Computed values

transition state of the gas-phase silylation NiCp(NO) + SiH4 → Ni(SiH3)(NO) + CpH, singlet pathway
functional: ωB97X-D3(BJ)
remark: spin-contaminated
Ni-C distance (breaking bond): 2.08 Å
Ni-C Mayer bond order (breaking bond): 1.54
H-Si distance (breaking bond): 2.73 Å
H-Si Mayer bond order (breaking bond): 0.07
Ni-Si distance (forming bond): 2.26 Å
Ni-Si Mayer bond order (forming bond): 0.77